First-principles data

Within GGA-PBEsol, Cd<sub>3</sub>ZnSSe<sub>2</sub>Te in Cm (remark: without LO-TO splitting) is found to have a highest optical phonon frequency at Γ of 266 1/cm.
Within BLYP, K5AuO2Se in P4/mmm (remark: doubtful) is found to have a m<sub>e</sub>* of 0.57 m_e.
Within GGA-PBEsol, ZnMg<sub>3</sub>O<sub>4</sub> in P-6m2 is found to have a volume of 11.1 A^3/atom.
AlIn<sub>4</sub>N<sub>5</sub> in R3m (-1.5% [1-100] uniaxial strain) was studied in GGA-PBEsol, where its strain energy E<sub>s</sub> equals 1.587 meV atom⁻¹ and its uniaxial stress (tension positive) equals -2.311 GPa.
Within BLYP, RhNaCs<sub>2</sub>F<sub>6</sub> in Fm-3m is found to have a calculated band gap of 1.74 eV.
BiLaRb<sub>2</sub>Te<sub>3</sub>S in Pm was studied in PET-OMAD-S (machine-learned potential), where its transverse sound velocity v<sub>t</sub> of the polycrystalline aggregate equals 1.558 km/s and its Debye temperature from elastic wave velocities equals 156.0 K.
Within GGA-PBEsol, CoFeTa<sub>4</sub> in I422 (applied [110]–[001] shear of +1.5%) is found to have a calculated band gap of 0.00 eV.
Within HSE, AlGa<sub>4</sub>PAs<sub>4</sub> in R3m ((0001) plane strained biaxially by -1.5%) is found to have a calculated lowest direct bandgap of 1.711 eV, a strain energy E<sub>s</sub> of 5.741 meV atom⁻¹ and a mean biaxial stress (tension positive) of -2.800 GPa.